Au substituting for Cu in CuC4NH3I (P-1) (1 in 4) was studied in r2SCAN+D3(BJ), where its ΔE_sub equals 0.75 eV.
Within LDA, a (10-10)-oriented Zr2Ga surface (P6_3/mmc) (4.2 Å thin film) is found to have a work function φ of 3.93 eV.
A neutral Zn vacancy in Ni9ZnSi2 (P4/mmm) (48-atom cell, from the pure elements) was studied in r2SCAN+rVV10 (remark: doubtful: it includes the strain energy of another functional's geometry), where its energy of formation equals 2.58 eV.
Within HSE06, a neutral S(i) center in La5Pb3S (P6_3/mcm) (supercell size: 36 atoms) is found to have a density of electronic states g(E) within roughly 0.4 eV on either side of the Fermi level of 0.458 states/eV per atom.
Within BEEF-vdW, Se substituting for P in In4N3P (Pm) (1 in 4) is found to have a calculated energy of the lowest unoccupied state relative to the highest occupied state of 0.000 eV.
Within r2SCAN, Pd3Te3Se (Cm) is found to have a formation energy per atom of -0.33 eV/atom.
Hf3TiBi2P2 (P3m1) was studied in r2SCAN, where its density of electronic states g(E) within roughly 0.4 eV on either side of the Fermi level equals 0.337 states/eV per atom.
A neutral Cd(i) center in Ra2CdBi2 (Ibam) (30-atom host supercell, chemical potentials taken from the elemental phases) was studied in N12 (remark: doubtful: it includes the strain energy of another functional's geometry), where its energy of formation equals 0.55 eV.
KCdFBrCl (Pm) was studied in HSE06, where its mean Cl–neighbor distance (2 nearest neighbors) equals 2.689 Å and its mean Br–neighbor distance (2 nearest neighbors) equals 2.790 Å.
The (010) surface of Y2Cu2O5 (C2/m) (5.8 Å film) was studied in HSE06 (remark: doubtful: this k-mesh is coarse for a metal), where its E_vac − E_CBM equals 3.99 eV.
a (100)-oriented RbCl3 surface (P-1) (11.0 Å thin film) was studied in HSE12s, where its calculated Eg^dir equals 3.775 eV.
Within PBEsol, a neutral V(Ti) center (next to 3 N) in Ti4Si2CN (P-3m1) (supercell size: 32 atoms) is found to have a density of electronic states g(E) within roughly 0.4 eV on either side of the Fermi level of 0.387 states/eV per atom.